{"compound": "Pca2_1 HfO2 (001) slab in vacuum (6 cation layers)", "system": "polar axis [001], 1×2 slab with 2 OH⁻ added to the positively poled face and 2 H⁺ to the negatively poled face, 2 Hf replaced by Dy and 1 O removed per 52 Å² cell, Dy in the outermost cation layer of the negatively poled face", "method": "one-shot HSE06 on r2SCAN+rVV10 orbitals and geometries", "remark": "the same calculation in r2SCAN+rVV10 missed its lab check; the doped film is only metastable with the dopants in the middle", "segregation energy from the film's middle (negative if favorable) [eV per Dy]": -0.267}